First-principles data

| Crystal | Case | Method | Calculated smallest direct gap [eV] | observed |
|---|---|---|---|---|
| indium nitride (InN) | (10-10) face, film thickness 12.3 Å | HSEsol | 0.884 | bulk InN (P63mc): band gap 0.7 eV (300 K, direct) |